Simulation summary

* gaseous 4-ClC6H4NH2, name: 4-chloroaniline: CCSD(T)//ωB97X-D3(BJ) vertical ionization energy 8.04 eV, adiabatic ionization energy 7.72 eV
* gaseous MeN=CH2, name: N-methylmethanimine: PBE0-D3(BJ)//ωB97X-D3(BJ) vertical ionization energy 9.75 eV, adiabatic ionization energy 8.82 eV